First-principles data

DFT (r2SCAN) gives ThHfSi (I4/mmm, no. 139) (remark: the magnetic order is undecided) a magnetic moment of 0.14 μB per atom.
DFT (r2SCAN) predicts that EuSi2 (P6/mmm) has a density of 5.65 g/cm³, an energy above competing phases of 42 meV/atom, a cohesive energy of 4.37 eV/atom and a states at Fermi level of 0.49 per eV per atom. Experimentally, EuSi2 (tetragonal, I41/amd) has a density of 5.46 g/cm³.
rev-vdW-DF2 gives Sr2IrI2 (P-3m1, no. 164) a density of 5.54 g/cm³ and a states at Fermi level of 0.539 per eV per atom.
DFT (r2SCAN) gives NaLaPd2 (Fm-3m, no. 225) a magnetic moment of 0.00 μB per atom.
r2SCAN+rVV10 gives Ce4H(NH2)3N4(001) surface (Pm, no. 6) a surface energy of 0.32 J/m².
DFT (r2SCAN) predicts that YPd2Ga (Pnma, no. 62) has a volume of 18.2 Å³ per atom.
DFT (LDA) gives YPd (Cmcm, no. 63) a magnetic moment of 0.00 μB per atom.
DFT (r2SCAN) gives Rh2PbSb (P-6m2, no. 187) a volume of 19.9 Å³ per atom.
DFT (r2SCAN) predicts that layered LiRhO2 (R-3m) has an electronic permittivity by r2SCAN of 6.37.
PBEsol predicts that Al2O3: α-Al2O3 with 1 O and 4 H added, in charge state +2, structure 4843d8 has an energy from the start of -2.36 eV.
DFT (r2SCAN) gives NaNi2MnO6 (C2, no. 5) a density of 4.17 g/cm³, an energy above competing phases of 3 meV/atom and a cohesive energy of 4.55 eV/atom.
r2SCAN+rVV10 predicts that the (100) surface of Cs2Cu(SH)S (C2/m) (another cut) has a surface energy of 0.16 J/m².